First-principles data

crystal; symmetry; system; functional; remark; result; lab value
ScMnCl5; C2/c; -; HSE06; -; calculated electronic band gap 4.56 eV; -
Ni4CoPd2; #44; in the Fe2CoNi4 lattice; PBEsol; -; "mean nearest-neighbour (NN) spacing 2.366 Å; mean bond length between the Pd site and its 12 nearest neighbours 2.499 Å"; -
Co3Ru2Cu2; C2/m; on the lattice of Co3Ni2Cu2; PBEsol; -; "mean nearest-neighbour (NN) spacing 2.402 Å; mean bond length between the Ru site and its 12 nearest neighbours 2.490 Å"; -
Ag5F4I; #87; -; r2SCAN; -; V/N 17.2 Å^3/atom; -
FeTaSc2; #44; -; PBEsol; -; "transverse sound velocity vt of the polycrystalline aggregate 2.864 km s⁻¹; Debye temperature from elastic wave velocities 364.4 K"; -
TaNb2MoAs4; Pmm2; -; r2SCAN; doubtful: the average over energy may be far from the value at the Fermi level itself, and can even change the other way; density of states within about 0.2 eV of the Fermi energy 0.349 states/eV per atom; -
zinc-blende cadmium selenide; #216; -; rev-vdW-DF2; -; "transverse sound velocity vt of the polycrystalline aggregate 1.587 km s⁻¹; Debye temperature from elastic wave velocities 173.2 K"; CdSe (P63mc): transverse speed of sound = 1.59 km/s, Debye temperature = 181 K
TaNbN2; P-3m1; -0.75% biaxial strain in the (11-20) plane; PET-OMat-S (machine-learned potential); -; "strain energy 2.522 meV/atom; avg. in-plane stress (+ = tension) -4.848 GPa"; -
GaNaPH; #186; -; PBEsol; -; "min. optical phonon freq. at Γ (imag. as negative) 58.16 cm^-1; photon energy at which the absorption coefficient reaches 10 μm⁻¹ 2.776 eV; reflectance (589 nm) 27.78 %; refractive index at 589 nm 3.229; optical extinction coefficient at a wavelength of 589 nm 0.007; refractive index at 193 nm 1.749"; -
VPd6Au2; C2/m; -; SOGGA; -; "density of states within about 0.2 eV of the Fermi energy 0.995 states/eV per atom; spin polarisation of the electronic states near the Fermi level 27.62 %; highest spin moment of any atom 0.662 Bohr magnetons"; -
VMnFeGa; F-43m; +3.6% uniaxial strain along [111], other dimensions held; PBEsol; -; "density of states within about 0.2 eV of the Fermi energy 0.702 states/eV per atom; average Fermi velocity 1.858 10⁵ m/s; spin polarisation of the electronic states near the Fermi level -85.18 %; highest spin moment of any atom 0.879 Bohr magnetons; magnetocrystalline anisotropy energy (MAE, easy axis positive) 0.005 meV/atom; uniaxial magnetocrystalline anisotropy constant Ku (positive for easy axis) 0.068 MJ/m³"; -
Ni2Mn; #11; uniaxial strain ∥ [100]: -3%; HSE12s; doubtful: the cells may be in different spin or electronic states, so their differences needn't come from the stated change; "density of states within about 0.4 eV of the Fermi energy 0.298 states/eV per atom; spin polarisation of the electronic states near the Fermi level -5.77 %; highest spin moment of any atom 4.204 Bohr magnetons"; -